DFT results

| Formula | System | Theory | Remark | Result |
|---|---|---|---|---|
| interstitial F in amorphous In-Ga-Zn oxide (In:Ga:Zn = 3:1:2) | at a site where it rests at charge -1 as a fluoride ion, with F bonded to Ga at 1.83 Å, In at 2.24 Å, Fermi level at the conduction band minimum, against ½F2 | HISS | a learned potential made the glass; not checked against measurements; one site in one model | formation energy at charge -1 -3.47 eV |
| interstitial H atom close to the interface between SiO2 and Si(001) (model no. 2) | 0.1 Å into the Si from interface 2, bonded to 2 Si at charge +1, bonded to 1 Si at charge -1, Fermi level at the VBM of Si, against H2 molecules | r²SCAN | one site in one model; not checked against measurements | formation energy of the defect with charge q = +1 0.48 eV; formation energy of the defect with charge q = 0 0.82 eV; formation energy of the defect with charge q = -1 1.75 eV |
| interstitial Cl in amorphous In-Zn-O with an In/Zn atomic ratio of 2/1 | site where it sits as a chloride ion in charge state -1, Cl bonded to Zn at 2.43 Å and In at 2.55 Å, EF at the CBM, relative to ½Cl2 | r²SCAN | a learned potential made the glass; not checked against measurements; one site in one model | formation energy at charge -1 -0.41 eV |
| interstitial F in amorphous Ga2O3 | at a site where it rests at charge -1 as a fluoride ion, with F bonded to Ga at 1.92 Å, Ga at 1.92 Å, Fermi level at the conduction band minimum, against ½F2 | DD-PBE0 | a learned potential made the glass; not checked against measurements; one site in one model | formation energy at charge -1 -4.24 eV |
| self-trapped holes (a peroxide at charge +2) in amorphous In-Ga oxide (In:Ga = 1:1) | on atoms within a few Å of an O site at the top of the valence band, originally bonded to Ga at 1.85 Å, In at 2.06 Å, In at 2.16 Å, Fermi level at the conduction band minimum, against the perfect film | HSE06 (relaxed in HSE06) | a learned potential made the glass; not checked against measurements, and a related check on crystals missed; one site in one model | formation energy at charge +2 3.34 eV; formation energy at charge +1 2.01 eV |
| F_O defect in a-In-Ga-Zn-O with a cation ratio of In:Ga:Zn = 5:1:3 | EF at the CB minimum, chemical potentials set to half the F2 and O2 energies, oxygen site previously 1.79 Å from Ga, 1.88 Å from Zn and 2.10 Å from In | DD-PBE0 | a learned potential made the glass; not checked against measurements; one site in one model; includes a lasting rearrangement of the glass | formation energy at charge -1 0.68 eV |
| NHN adsorbate on Mo(110) | - | RPBE//rev-vdW-DF2 | the same calculation in rev-vdW-DF2 missed its lab check | reaction energy of formation from gaseous NH3 and gaseous H2 0.60 eV |
| Al(hfac) adsorbed on Rh(211) | hfac: hexafluoroacetylacetonate | optB88-vdW//rev-vdW-DF2 | the same calculation in rev-vdW-DF2 missed its lab check | formation energy w.r.t. Al(s) + H2O(g) + CH4(g) + HF(g) + H2(g) 4.40 eV |